tetragonal Ga2Ru2YC in P4/mmm | rMS-RPBEl | density of states within about 0.2 eV of the Fermi energy: 0.486 states/eV per atom
rhombohedral SbInSe3 in R3c | r²SCAN | hole conductivity effective mass (directional harmonic mean): 0.713 m_e | second-order elastic constant C11: 44.31 GPa | second-order elastic constant C12: 30.36 GPa | second-order elastic constant C13: 12.52 GPa | second-order elastic constant C33: 36.44 GPa
trigonal strontium zinc oxide in P3_121 | vdW-DF3-opt2 | hole conductivity effective mass (directional harmonic mean): 2.835 m_e
monoclinic ordered Mg0.75Hg0.25O in C2/m | r²SCAN | cell volume per atom: 10.7 Å³ per atom
cubic InPtV6 in Pm-3 | GGA-PBEsol | B_0: 201 GPa
trigonal Ge5Si2C in P3m1 | mBEEF | density of states within about 0.2 eV of the Fermi energy: 0.056 states/eV per atom
trigonal Al3InNAs3 in P3m1 | LDA | enthalpy of formation: -0.25 eV atom⁻¹
Cs2HfCl4Br2 in C2/m | r²SCAN | enthalpy of formation: -2.23 eV atom⁻¹